DFT results

According to ωB97X-D3(BJ), gaseous CoBr(CO)3 (name: bromotricarbonylcobalt) (remark: a ground state's spin is unsure) has a Co–Br distance of 2.291 angstrom, a Co–C distance (center to ligand) of 1.919 angstrom, an angle between the Co–Br and Co–C bonds of 117 degrees and an angle C-Co-C of 101 degrees.
According to ωB97X-D3(BJ), gaseous CoBr2 (name: cobalt dibromide) has a Co–Br distance (center to ligand) of 2.227 angstrom and an angle Br-Co-Br of 180 degrees.
According to ωB97X-D3(BJ), gaseous CoBr(CO)2⁻ (doublet, anion of: bromodicarbonylcobalt) has a Co–Br distance of 2.351 angstrom, a Co–C distance (center to ligand) of 1.763 angstrom, a smallest angle between Co–Br and Co–C bonds at the same Co atom of 131 degrees, a widest Br–Co–C angle of 132 degrees and an angle C-Co-C of 97 degrees.